First-principles data

CdBe<sub>4</sub>S<sub>4</sub>Se (I-4m2) | PBEsol | hole mass (harmonic mean over directions) 0.491 m_e | shear modulus (Hill average) 46.27 GPa | Young's modulus (Hill average) 117.5 GPa | elastic constant C11 155.1 GPa | elastic constant C12 31.08 GPa
InAlGa2Sb4 (I-4) | PBEsol (remark: doubtful: the gap is so narrow that the bands may be inverted) | hole mass (harmonic mean over directions) 0.047 m_e
Ca<sub>2</sub>MgS<sub>3</sub> (P-3m1) | GLLB-SC | hole mass (harmonic mean over directions) 0.645 m_e
La2S2Se (Immm) | WC | hole mass (harmonic mean over directions) 0.642 m_e
Ag2Cd2I3Cl3 (Cm) | r2SCAN (remark: doubtful) | hole mass (harmonic mean over directions) 0.864 m_e
Cd2Sn3O8 (C2/m) | PBEsol (remark: doubtful) | hole mass (harmonic mean over directions) 2.532 m_e
Ca<sub>6</sub>S<sub>5</sub> (C2/m) | N12 (remark: doubtful) | hole mass (harmonic mean over directions) 2.162 m_e
Ba<sub>2</sub>MgAs<sub>2</sub> (Cmc2<sub>1</sub>) | PBEsol | hole mass (harmonic mean over directions) 0.378 m_e | shear modulus (Hill average) 22.42 GPa | Young's modulus (Hill average) 56.14 GPa | Poisson's ratio (Hill average) 0.252 | longitudinal speed of sound in a polycrystal 3.783 km/s